| formula | space group | system | method | remark | result |
|---|---|---|---|---|---|
| Al1 Ga3 Pd2 Sc3 | P-6 | - | r2SCAN meta-GGA | - | D_calc 6.171 g cm⁻³; mean nearest-neighbour (NN) spacing 2.672 Å; average distance d_avg from Ga to the 4 nearest atoms 2.646 Å; average distance d_avg from Al to the 4 nearest atoms 2.711 Å |
| Nb4 Sb1 Se8(001) | F-43m | 15.8-Å-thick slab | PET-MAD-S 1.6 (machine-learned potential) | - | surface formation energy 0.21 J/m2 |
| C2 Hf1 N2 Zr3 | Pmm2 | point defect Nb_Zr (site 3 of 3), 1 out of 12 | HSE06 hybrid DFT | - | substitutional energy 1.02 eV |
| Hf2 Rh1 V3 | R-3m | neutral vanadium antisite on the rhodium site, 24-atom cell, chemical potentials of the pure elements | r2SCAN meta-GGA | - | E_form 2.01 eV |
| V2Cl3Br3 | P-62m | Mn substituting for V, 1 in 6 | MACE-MPA-0 (machine-learned potential) | doubtful: it includes the strain energy of another functional's geometry | substitutional energy 0.88 eV |
| P3 Sc4 Te1 | P63/mmc | - | GGA-PBEsol | - | enthalpy of formation -1.54 eV/atom |
| Ag2 Bi1 Pd5 | C2/m | neutral point defect Pd_Bi, 32-atom cell, chemical potentials of the pure elements | TM | doubtful: it includes the strain energy of another functional's geometry | E_form 1.39 eV |
| Pd4 W1(001) | I4/m | 5.7-Å-thick slab | WC | doubtful: it includes the strain energy of another functional's geometry | surface formation energy 2.52 J/m2 |
| Mo1 S10 Ta2 W2 | - | 2D sheet | HISS | - | electron affinity 5.69 eV |
| Mo4 Nb3 Ta3 W4 | Cmmm | - | r2SCAN meta-GGA | - | D_calc 13.86 g cm⁻³; mean nearest-neighbour (NN) spacing 2.727 Å; a-axis lattice constant 4.589 Å; b lattice parameter 31.64 Å; c 3.202 Å; average distance d_avg from Ta to the 8 nearest atoms 2.810 Å |
| Cu1 Mo1 Nb2 | P4/mmm | - | GGA-PBEsol | - | electronic DOS in a window of about ±0.4 eV centered on the Fermi energy 0.749 states/eV per atom |
| S1 Se7 Ta1 W3 | Cm | neutral point defect V_Se (site 3 of 7), 24-atom cell, chemical potentials of the pure elements | HSE06+D3(BJ) | doubtful: it includes the strain energy of another functional's geometry | E_form 3.08 eV |